Task: estimate the GGA-PBEsol result for the lanthanum indium scandium oxide La5InSc2O12 (P1, No. 1).
Answer: excess enthalpy over a mechanical mixture of R-3 In3ScO6 and R-3 La3ScO6 23.16 meV per atom